With r²SCAN on HSE06 geometries, we obtain for a Li_Al-S_N pair in wurtzite aluminum nitride (space group P6₃mc) (charge +1, spin 1, about Cs symmetry, nucleus: Li with 4 N at 1.87 to 2.34 Å, 1 S at 2.27 Å and 1 Al at 2.55 Å, part of the defect, 2.1 Å from the atom with the most spin) an a_iso(⁷Li) of 8.85 MHz, a ⁷Li dipolar hyperfine coupling T (A∥ = a_iso + 2T) of 1.93 MHz, an e²qQ/h for ⁷Li of 0.30 MHz and a spin density integrated over the atom's Voronoi cell of 0.056 electrons.